Simulation summary

1. trigonal MoP₂S₂ [P3m1]: HSE06+D3 (remark: relaxed again to a c axis 6% shorter than its try's) B (HSE06) 56 GPa, shear modulus calculated with the HSE06 hybrid functional 41 GPa, modulus of elasticity (HSE06) 100 GPa
2. orthorhombic BeSiN₂ [Pna2₁]: DFT-HSE06 B (HSE06) 240 GPa, shear modulus calculated with the HSE06 hybrid functional 188 GPa, modulus of elasticity (HSE06) 446 GPa
3. orthorhombic AlNbO₄ [Pbcn]: DFT-HSE06 B (HSE06) 253 GPa, shear modulus calculated with the HSE06 hybrid functional 122 GPa, modulus of elasticity (HSE06) 315 GPa
4. BiPtRh2O6 [Cmmm]: DFT-HSE06 B (HSE06) 224 GPa, shear modulus calculated with the HSE06 hybrid functional 92 GPa, modulus of elasticity (HSE06) 242 GPa
5. MnTiIrO6 [P42nm]: DFT-HSE06 B (HSE06) 265 GPa, shear modulus calculated with the HSE06 hybrid functional 111 GPa, modulus of elasticity (HSE06) 293 GPa
6. orthorhombic PbFeO(BO₃) [Pnma]: DFT-HSE06 B (HSE06) 67 GPa, shear modulus calculated with the HSE06 hybrid functional 37 GPa, modulus of elasticity (HSE06) 94 GPa
7. rhombohedral CoAlO₃ [R3c]: DFT-HSE06 B (HSE06) 269 GPa, shear modulus calculated with the HSE06 hybrid functional 171 GPa, modulus of elasticity (HSE06) 424 GPa
8. tetragonal Li₉Ca₂AlNF₁₃ [I4/mmm]: DFT-HSE06 B (HSE06) 80 GPa, shear modulus calculated with the HSE06 hybrid functional 52 GPa, modulus of elasticity (HSE06) 128 GPa